{"compound": "Na3Cd14RhTe16", "space_group": "C2", "method": "r2SCAN+rVV10", "volume [A^3/atom]": 33}